molybdenum hemicarbide(100) (Pnnm, No. 58), top layer a half layer of C, then 2 Mo by r2SCAN meta-GGA => mean tensile surface stress (τ11 + τ22)/2 1.4 N/m